Simulation summary

| Crystal | Case | Theory | Remark | Stable charge across the gap of 4H-SiC [e] |
|---|---|---|---|---|
| Si dangling bond (backed by two C and one N) with Sb substituted for the Si, near the interface of nitrided SiO$_{2}$ on 4H-SiC(11-20) | 0.7 Å into the 4H-SiC from interface 2 | HSE06 | one site in one model; shallow levels aren't counted | 0.00 |